Calculated properties

Zr4MoGa [#124] by r2SCAN -> DOS near E_F (about ±0.4 eV) 0.991 states/eV per atom, polycrystalline shear modulus in the Voigt-Reuss-Hill approximation 34.96 GPa, aggregate Young's modulus Y (VRH) 95.43 GPa, elastic modulus C11 168.1 GPa, elastic modulus C12 98.64 GPa, elastic modulus C13 90.59 GPa